Calculated properties

[r2SCAN meta-GGA] Al1 C1 Ti2 in P63/mmc, #194, W replacing Ti (remark: not checked against measurements): W impurity formation energy, referenced to bulk W and bulk Ti = 0.82 eV
[DD-RSH-CAM] ceria (cerium(IV) oxide) in Fm-3m, #225, Au replacing Ce (remark: a lower state may be missing): minimum stable charge state = -3 e
[PBE0-D3(BJ)//ωB97X-D3(BJ)] reaction of MoF6 with PH3 to form Mo(PH2)F5 and HF in the gas phase (remark: the same calculation in ωB97M-V missed its lab check on activation energies): 298 K activation enthalpy for the singlet channel measured from the separated-reactant asymptote = 116.7 kJ/mol
[optB88-vdW//rev-vdW-DF2] the reaction CH3CH2I* → CH2CH2I* + H* on Ru(0001) precovered with 4.9 I per nm², 1.02 nm² cell (remark: the same calculation in rev-vdW-DF2 missed its lab check on clean surfaces' barriers): energy barrier for the surface reaction from the adsorbed initial state = 1.18 eV, transition-state energy referenced to the vapour-phase reactant = 0.42 eV
[HSE06 ΔSCF on r2SCAN+rVV10 geometries] α-cristobalite SiO2(101) surface with 4.9 single silanol groups per nm², C atom (in C4H12N2Sb; bonded to 3 H and N; one of 4 alike) of the adsorbed product of the step O-H* + Sb(NMe2)3 → O-Sb(NMe2)2* + HNMe2, surface coverage 0.61 nm⁻² (remark: its lab check passed, but had no case like this; the product may have lower forms; less sure, as electrons probably drifted into a level that the hole pulls down): C 1s binding energy (referenced to the vacuum level of the adsorbate-free surface, calibrated to one measured line) = 291.06 eV
[r2SCAN meta-GGA] anatase titania in I41/amd, #141, F–N defect pair (F_O–N_O), charge 0, Cs symmetry, atom: the defect's N, with 3 Ti as neighbours: ω_E (stiffest axis, all other atoms clamped) = 756 cm^-1, ν̃_E (intermediate-stiffness axis, all other atoms fixed) = 603 cm^-1, Einstein wavenumber along the softest principal axis (all other atoms fixed) = 355 cm^-1
[r2SCAN meta-GGA] amorphous Ga-Zn-O with Ga:Zn = 5:1, O atom (bonded to 3 Ga at 1.86 to 1.92 Å) (the lower in coupling of 2 such), quenched sample no. 3, free of defects (remark: such values missed their lab check; a learned potential made the glass): nuclear quadrupole coupling constant C_Q of ¹⁷O = 4.15 MHz, electric field gradient asymmetry parameter = 0.42
[HISS] monoclinic gallia, C–H defect pair (C_O–H_i), at the O site with 3 Ga neighbors (average distance 1.91 Å), spin moment 0 μB in the +1 charge state and 1 μB in the 0 charge state, with the +1 charge state in a metastable structure (remark: one charge is never the lowest (negative U)): offset ΔQ of the potential energy curve minima for charge states +1 and 0 = 6.69 amu^½ Å, peak atomic displacement for the +1/0 charge-state pair = 0.86 Å
[LAK on r2SCAN geometries] amorphous In-Ga-O with In:Ga = 1:5, Ga atom (neighbours O at 1.84, 1.85 and 1.89 Å; H at 1.57 Å; nearest metal Ga at 2.95 Å; 1.57 Å from the defect) at an O vacancy holding one H (charge -1; as H on metal; the missing O was bonded to 3 Ga; nearest metals Ga at 1.4 Å, Ga at 1.9 Å, Ga at 2.0 Å, Ga at 3.2 Å and Ga at 3.5 Å) (remark: such values missed their lab check; a learned potential made the glass; metals trap two of the electrons, and in HSE06 such forms are almost never as stable as charge +1): ⁷¹Ga NMR quadrupolar coupling parameter C_Q = -19.2 MHz, electric field gradient asymmetry parameter = 0.60
[r2SCAN meta-GGA] amorphous phase of In-Ga-Zn-O with 2:3:1 cation stoichiometry, O atom (bonded to 1 In, 1 Ga and 1 Zn; 3.49 Å from the defect) at an O vacancy holding two H (charge 0; as two H on metals; the missing O was bonded to 1 In and 2 Ga; nearest metals Ga at 2.0 Å, In at 2.1 Å, Ga at 2.5 Å, In at 3.0 Å and Ga at 3.4 Å) (remark: not checked against measurements; a learned potential made the glass; with the core hole its sign may differ): initial-state O 1s binding energy relative to the average for oxygen in the defect-free film = -0.47 eV, initial-state contribution to the O 1s binding energy shift, referenced to the same atom with no defect present = -0.03 eV
[a collision-limit estimate on ωB97M(2)//PBE0-D3(BJ)] the gas-phase reaction Ti(NHMe)(OMe)3 → Ti(OMe)3 + NHMe (remark: not checked against measurements): log10 of an upper bound on the high-pressure rate constant in s⁻¹ at 200 °C = -15.3, log10 of an upper bound on the high-pressure rate constant in s⁻¹ at 300 °C = -9.2, log10 of an upper bound on the high-pressure rate constant in s⁻¹ at 400 °C = -5.0
[r2SCAN+rVV10] adsorbate-free Ir(111), band of the symmetric C-H stretch of CH2 bonded to C and Ir (mixed with the antisymmetric C-H stretch of CH3 bonded to C; one mode per cell) at the reacting site after the step ZnEt2 → ZnEt* + Et*, lateral cell size 1.0 nm² (remark: such values missed their lab check in r2SCAN+rVV10; noisy force constants; the product may have lower forms): harmonic frequency ω = 3000 cm^-1, anharmonic frequency (Morse estimate) = 2864 cm^-1, harmonic wavenumber after deuteration (H → D) = 2179 cm^-1
[HSE06-D3(BJ) on r2SCAN+rVV10 geometries] bilayer of WSiGeN4 (N-Si-N-W-N-Ge-N from the bottom) on WSi2N4 in AbBcBbA CaAbAaC stacking, bottom-up stacking notation, uppercase anions, strained into a commensurate 1×1 cell (remark: not checked against measurements; sensitive to the layer spacing, which this method didn't relax): ΔE relative to AbBcBbA BcCaCcB stacking = 0.06 meV per unit cell
[ωB97M-V/SMD//B3LYP-D4] transition state 2 of the aqueous-phase ScF2(H2O)-NHSc(OH)2(H2O) + HCl reaction (Sc–N scission, cluster model of ScN), 3 further explicit waters, etchant at 1 mol/L, its parts already together, a path on which the metal first binds the new group; at this point: Sc-N breaks and H transfer: Wiberg bond index of the Sc–N bond to the leaving group = 0.12, charge of the central Sc in Knizia's intrinsic atomic orbital scheme = 1.35 e, leaving-nitrogen IAO charge = -1.01 e
[PBEsol on HSE06 geometries] bilayer of a-ZrO2 on top of a-SiO2, interstitial H (charge -1; 2.5 Å into the amorphous SiO2 from the interface; nearest its centre are H at 0.0 Å, Si at 1.4 Å and O at 2.3 Å) in a stack (remark: atoms' shifts narrowly missed their lab check; one small model of the interface): initial-state shift in the 1s binding energy of one oxygen atom caused by the defect centered 2.7 Å away = -0.15 eV, initial-state shift in the 1s binding energy of one oxygen atom caused by the defect centered 3.1 Å away = 0.13 eV, initial-state shift in the 2p binding energy of one silicon atom caused by the defect centered 3.1 Å away = -0.24 eV, initial-state shift in the 3d binding energy of one zirconium atom caused by the defect centered 3.2 Å away = -0.45 eV, initial-state shift in the 1s binding energy of one oxygen atom caused by the defect centered 3.2 Å away = -0.26 eV, initial-state shift in the 2p binding energy of one silicon atom caused by the defect centered 3.2 Å away = -0.03 eV
[PBE0-D3(BJ)//ωB97X-D3(BJ)] gaseous CuO2, name: copper dioxide (remark: the double hybrid and the other functionals disagree; a ground state's spin is unsure): adiabatic electron affinity (EA_a) = 3.22 eV
[HSE06 ΔSCF on r2SCAN geometries] amorphous In-Ga-Zn oxide (In:Ga:Zn = 1:4:1), O atom (neighbours Ga at 1.84 Å (which has 5 O), Ga at 1.89 Å (5 O), Ga at 2.01 Å (6 O)), defect-free, quenched sample 3 (remark: not checked against measurements; a learned potential made the glass): O 1s XPS binding energy shift vs. the mean over O atoms in the defect-free film = -0.41 eV
[DD-PBE0 on HSE06 geometries] baddeleyite-type hafnium dioxide, S–W defect pair (S_O–W_Hf), charge 0, spin 1, on the O site with 3 Hf at a mean 2.08 Å, about C1 symmetry, nucleus: S with 1 W at 2.28 Å and 2 Hf at 2.39 to 2.53 Å, part of the defect, 2.28 Å from the atom with the most spin: quadrupole coupling constant (QCC) eQV_zz/h for sulfur-33 = 8.02 MHz, net spin within the atom's Voronoi cell = 0.059 electrons
[HSE06 ΔSCF] SiO2/4H-SiC(1-100) stack, C atom (bonded to 1 C at 1.29 Å and 2 Si at 1.84 to 1.86 Å; bonded to the added C; 0.7 Å into the amorphous SiO2 from the interface) at interstitial C (charge +2; 1.6 Å into the amorphous SiO2 from the interface) in a stack (remark: atoms' shifts narrowly missed their lab check; one small model of the interface; includes a wider rearrangement of the stack; atoms move off their sites; includes this model's interface dipole): ΔBE(C 1s) vs. the interior average of defect-free 4H-SiC = 1.57 eV
[optB88-vdW//rev-vdW-DF2] SiH3SiHSiH3 on Si-terminated CoSi2(111) with a preadsorbed CO density of 3.6 × 10¹⁴ cm⁻², simulation cell of 1.12 nm² in the surface plane (remark: the same calculation in rev-vdW-DF2 missed its lab check on clean surfaces; an adsorbed state may be short-lived; a bond is so stretched that an adsorbate may be little more than its pieces): E_ads − E_ads(clean surface), positive if weaker = 0.48 eV
[RPBE//r2SCAN+rVV10] clean Ge(111)-2×2 with adatoms, reaction SbH3(g) → SbH2* + H* (dissociative adsorption; SbH2 goes to the Ge adatom and H to the Ge rest atom) at an adatom and the nearest rest atom (bare Ge and bare Ge), 1.66 nm² cell (remark: r2SCAN+rVV10 missed its lab check on barriers; a barrierless path may exist; a lower path may exist): energy barrier measured from the adsorbed state = 0.29 eV, energy of the transition state above the separated reactants = 0.43 eV, activation energy for the back reaction = 1.22 eV, overall activation energy, largest rise from any state to a later one = 0.43 eV
[LC-ωPBE-D3(BJ)/SMD//B3LYP-D4] the aqueous cleavage of the Si-Si bond of SiHF2-SiH3 (a cluster model of silicon) by HF2⁻ with NH4⁺, 3 further explicit waters, etchant at 1 mol/L, its parts already together, associative path (remark: this method missed its lab check): Gibbs free energy of association of the separated reactants into the reactant complex at 25 °C = 24.1 kJ/mol, ΔG_TS1 relative to the sum of the isolated reactants (Si–F bond making, T = 25 °C) = 25.7 kJ/mol, Gibbs free energy of the first intermediate (adduct) relative to the separated reactants at 25 °C = -1.5 kJ/mol, ΔG‡ of TS2 (Si–F bond making with H transfer, 25 °C) measured from the separated reactants = 36.5 kJ/mol, second-intermediate free energy referenced to the free reactants (adduct, 25 °C) = 30.1 kJ/mol, Gibbs energy of the third transition state relative to the separated reactants, Si-Si breaks, 25 °C = 79.5 kJ/mol
[r2SCAN meta-GGA] an N vacancy with added H near the interface of SiO2 on the polar faces of GaN, 3.9 Å into the GaN from interface 1, the Ga face, (0001), of GaN against SiO2 (remark: one site in one model; not checked against measurements): hydrogen binding energy (> 0 if bound) relative to the interstitial 4.8 Å within GaN, E_F at the CBM of GaN = 2.12 eV
[r2SCAN on r2SCAN+rVV10 geometries] adsorbate-free Cu(111), surface Cu atom (bonded to 9 Cu, and to O of the adsorbate; 0.1 Å above the adsorbate-free surface's top heavy atom; one of 4 alike) beside the adsorbed product of the step O2 → O* + O* (O2 dissociates at its O-O bond), surface coverage 1.14 nm⁻² (remark: the product may have lower forms): ground-state Bader charge of Cu = 0.23 e, Bader charge of Cu with the core hole (hole charge included) = 0.71 e
[r2SCAN meta-GGA] wurtzite AlN with Li on 4.17% of the cation sites and Ta on 4.17% of the cation sites, stress-free, one quasi-random Al44Li2Ta2N48 cell, lowest unconstrained path found for polarization reversal in 48 formula units (remark: not checked against measurements): ferroelectric switching energy barrier = 73.8 meV per formula unit
[r2SCAN meta-GGA] germanium interstitial in amorphous TiSi, initially placed in the largest voids and relaxed, averaged over sites (remark: this method missed its lab check; a learned potential made the glass; single hops understate the barrier to diffusion): lowest hopping barrier (single jump) = 1.24 eV, solution energy at the easiest hop's saddle against bulk Ge = 1.74 eV
[r2SCAN meta-GGA] zinc-blende ZnS in F-43m, #216, Ag–H defect pair (Ag_Zn–H_i), charge 0, C3v symmetry, local vibrational mode: the highest of 4, mainly a stretch of S-H: harmonic frequency ω = 2336 cm^-1, harmonic mode frequency ω (64-site supercell, Brillouin zone sampled at one point) = 2338 cm^-1, harmonic wavenumber with deuterium substituted for the hydrogen atom of the defect = 1677 cm^-1, ω_harm (³²S → ³⁴S, one atom 1.37 Å from the defect H) = 2334 cm^-1
[BEEF-vdW on rev-vdW-DF2 geometries] bare hexagonal La2O3(0001), ordered monolayer of the carboxylic acid C9H18O2 (R-COOH → RCOO* + H*, R = octyl, H* on a surface anion), 2.99 molecules per nm², 2 per cell (remark: not checked against measurements; includes a rearrangement of the surface): per-molecule reaction energy ΔE_r (from the uncoated surface and gaseous reactant, ΔE_r < 0 favorable) = -2.08 eV
[r2SCAN meta-GGA] alpha-Al2O3 in R-3c, F on O's site next to interstitial H, net spin 1 μB at charge -1 and 0 μB at charge -2, in a metastable form at charge -1 (remark: one charge is never the lowest (negative U); it has rearranged away from the named sites; this method missed its lab check): charge-state transition level (−/2−) referenced to the VBM = 6.45 eV, charge-state transition level (−/2−) under the CBM = 0.70 eV
[HISS] V_O–2F complex near the interface of a-HfO2 on a-SiO2, a-HfO2 side of interface 1, d = 5.5 Å (remark: one site in one model; a lower structure may be missing; not checked against measurements): −ΔE for the capture of 2 free F atoms, E_F at the VBM of a-HfO2 = 3.28 eV, binding energy of 2 F relative to free atoms (positive = bound), with the Fermi level at midgap of amorphous HfO2 = 9.64 eV
[harmonic transition-state theory on optB88-vdW//rev-vdW-DF2] decomposition of surface-bound RhCl2 to surface-bound RhCl and Cl on Rh(211) with 3.7 coadsorbed P atoms per nm², simulation cell of 1.07 nm² in the surface plane (remark: the same calculation in rev-vdW-DF2 missed its lab check on clean surfaces' barriers): log10 of the forward rate constant in s⁻¹ at 200 °C = 11.8, log10 of the forward rate constant in s⁻¹ at 300 °C = 11.9, log10 of the forward rate constant in s⁻¹ at 400 °C = 12.0, common logarithm of the rate constant of the back reaction in s⁻¹ per site, at 300 °C and unit coverages = 8.1
[r2SCAN on r2SCAN+rVV10 geometries] pristine (001) facet of C54-type TiSi2, Cl atom (bonded to Ti of the surface; one of 2 alike) of reacted SiCl2 (split into Si (on Si and Ti) and 2 × Cl (on Ti)), surface coverage 0.64 nm⁻² (remark: the thin slab distorts; the surface is metastable, as it has a lower form; other products may be lower): ground-state Bader charge of Cl = -0.63 e, Bader charge of Cl with the core hole (hole charge included) = -0.01 e, screening electrons gained by the adsorbate with the core hole (Bader count, which overstates charge transfer) = 0.44